DFT results

| Formula | Space group | Theory | Result |
|---|---|---|---|
| Sc₂TaVC₄ | P6₃/mmc | r²SCAN | calculated density 6.87 g/cc; atomization energy per atom 7.15 eV/atom; DOS at EF 0.25 per eV per atom |
| LaIrC₂ | Amm2 | r²SCAN | net spin moment 0.00 μB/atom |
| RbScTe₂ | R3̄m | GGA-PBE | calculated Eg 0.88 eV |
| C₂H₈B₆O₉ | P3₁21 | r²SCAN+rVV10 | net spin moment 0.00 μB/atom |
| BaYCuMnO₅ | P4/nmm | r²SCAN | max. atomic moment 2.82 μB; μ_0M_s 0.31 T; absolute value of the spin polarization at EF 100 %; E(lowest non-FM order) − E(FM) 45 meV per magnetic atom |
| TiMnFeAl | F-43m | r²SCAN | calculated density 5.60 g/cc; decomposition energy ΔEd (compound minus competing phases) -2 meV per atom; atomization energy per atom 4.35 eV/atom; DOS at EF 0.43 per eV per atom |
| NaCu₂Ti₂Te₄ | R3m | r²SCAN | calculated Eg 0.00 eV |
| strontium perrhenate (SrRe₂O₈) | I4/m | r²SCAN+rVV10 | net spin moment 0.00 μB/atom |